DFT results

With HSE, we obtain for BaSrCu3O5 (space group Amm2) (-3% biaxial strain in the (001) plane) a volume of 15 Å³/atom.
Calculations on InAl6P6As (space group R3m, rhombohedral) with GGA-PBEsol yield a transverse speed of sound in a polycrystal of 3.774 km/s and an elastic Debye temperature of 450.4 K.
Calculations on In3GaSe2S2 (space group R3m, rhombohedral) (at 6 GPa) with HSE06+D3(BJ) yield a calculated smallest direct gap of 1.782 eV.
With DFT-LDA, we obtain for Cr3Si (space group Fm-3m, cubic) (remark: without LO-TO splitting) a highest zone-center phonon frequency of 399 cm-1.
With GGA-PBEsol, we obtain for BaNi3Cu2 (space group P6/mmm) a bulk modulus of 112 GPa.
Calculations on Ca2In3GaTe8 (space group Pm, monoclinic) with HSEsol yield a volume of 32 Å³/atom.
With r2SCAN+D3(BJ), we obtain for ZnAl2SnO6 (space group P-3m1) (+2.4% biaxial strain in the (0001) plane) a strain normal to the (0001) plane of -4.483 %.
Calculations on BaPdPt2O6 (space group Cmmm) with HSE (remark: without LO-TO splitting) yield a highest zone-center phonon frequency of 731 cm-1.
With PET-OMat-S (machine-learned potential), we obtain for LaGd2In3 (space group P4/mmm, tetragonal) (remark: doubtful: it relaxed to a cell whose proportions differ from the given one's by over 8%) a bulk modulus of 50 GPa.
With GFN1-xTB (tight binding), we obtain for B2PAs (space group I-42d) (-4.5% uniaxial strain along [110]) a volume of 12 Å³/atom.
With r²SCAN, we obtain for Na2TlInI4 (space group P2/m) (remark: doubtful) a mean electron effective mass of 0.50 m_e.
With vdW-DF2, we obtain for InGa3As2Sb2 (space group R3m, rhombohedral) a volume of 31 Å³/atom.